Calculated properties

Compound & Space group & Case & Functional & Remark & Result \\
\hline
wurtzite Al$_{0.67}$Sc$_{0.33}$N(0001) capacitor with short-circuited Mo(110) electrodes & - & 8 cation planes thick, ordered alloy with zigzag chains of the rarer cation, bcc Mo strained to fit the film, single domain, with Y in place of all the outermost cations at its top interface, at the top electrode & PBEsol with a finer k-mesh on r2SCAN+rVV10 geometries & the same calculation in r2SCAN+rVV10 missed its lab check; an interface reacted; carriers spilled into the film in r2SCAN+rVV10, so barriers and fields reflect a pinned band edge, not the interface; includes any change in the interface's bonding & change in the electron barrier on polarization switching (pointing away from the electrode minus toward it) -1.84 eV \\
the reaction N2O* → NO* + N* on Mo(110) precovered with 8.9 Cl per nm² & - & 1.12 nm² cell & rev-vdW-DF2 & this method missed its lab check on clean surfaces' barriers; the layer rearranges into a higher form than its reference, and a lower one may exist; an adsorbed state may be short-lived & activation barrier from the adsorbed reactant 0.45 eV \\
Mg3CdTe4 & P-43m & Cr on Mg's site, an ordered alloy & DD-RSH-CAM & spin-orbit coupling matters here, and is left out; less sure for a partly filled d or f shell; a charge may not be stable; this method missed its lab check & transition level above valence band (+1/0) 0.11 eV; transition level below conduction band (+1/0) 3.25 eV \\
ordered Hf$_{0.5}$Zr$_{0.5}$O$_2$ & Pc, #7 & (Al$_{\mathrm{Hf}}$ + Ta$_{\mathrm{Hf}}$) complex, ordered alloy, ground-state structure in each charge state & DD-r2SCAN & not checked against measurements & relaxation volume (charge 0) -6.4 Å³; slope of the formation energy with tensile biaxial strain in the (001) plane (charge 0) 104 meV/%; slope of the formation energy with tensile strain under uniaxial stress along [100] (charge 0) -12 meV/% \\
bare hexagonal La2O3(0001) & - & ordered monolayer of the sulfonic acid C10H5F17O3S (R-SO3H → RSO3* + H*, R = 1H,1H,2H,2H-perfluorodecyl, H* on a surface anion), 3.74 molecules per nm², 2 per cell & rev-vdW-DF2 & includes a rearrangement of the surface & number of gauche bonds in the tails 0 per cell; mean number of bonds to the surface 4 per molecule; mean bond length from the molecule's O to the surface's La 2.88 Å \\
gas-phase protolysis NiH(tmeda)Cl + H2 → NiH2(tmeda) + HCl & - & tmeda: tetramethylethylenediamine & PW6B95-D3(BJ)//ωB97X-D3(BJ) & the same calculation in ωB97M-V missed its lab check on transition metals' reaction enthalpies; a ground state's spin is unsure & reaction enthalpy at 298 K 139.3 kJ/mol \\
the reaction Al(iPr-amd)(CH3)2* → Al(CH3)2* + iPr-amd* on Al/Cu-terminated η2-CuAl(001) (axes b < c < a) & - & iPr-amd: N,N'-diisopropylacetamidinate & optB88-vdW//rev-vdW-DF2 & the same calculation in rev-vdW-DF2 missed its lab check & activation barrier from the adsorbed reactant 0.17 eV; energy of the transition state relative to the gas-phase reactant -1.33 eV \\
Σ = 5 (310) symmetric tilt boundary about [001] in fcc copper decorated with substitutional molybdenum & - & 1 Mo per 0.20 nm² of GB, tension ⊥ GB, 0 K, fixed lateral cell, 40-site bicrystal, min. lateral size 3.6 Å, GB–GB distance 12 Å, ε = 0 at the clean bicrystal's length & r2SCAN meta-GGA & not fully relaxed & radius of the largest void, to the nearest nucleus (at 24% strain) 2.5 Å; largest lateral slip between neighbouring atoms (at 24% strain) 0.8 Å \\